Computed values

| compound | space group | theory | θ_D from elastic constants [K] |
|---|---|---|---|
| Sn2Ge8S2Te7Se | Pm | PET-OMat-S (machine-learned potential) | 192.4 |